DFT results

| compound | system | theory | remark | estimated kinetic energy of outward center-of-mass motion of escaped Al(OH) for a recoil of 13.31 eV [eV] | estimated kinetic energy of outward center-of-mass motion of escaped Al(OH) for a recoil of 14.04 eV [eV] |
|---|---|---|---|---|---|
| AlN(0001), with OH on three in four of the top Al atoms and H2O on the rest | recoil ejection of Al(OH) from the surface, kick along the outward normal to the group Al(OH) as a whole, which has 3 Al-N bonds to the surface and whose Al lies 2.28 Å below the highest atom, 1.00 nm² cell at 0 K | r²SCAN molecular dynamics | not checked against measurements | 0.85 | 1.41 |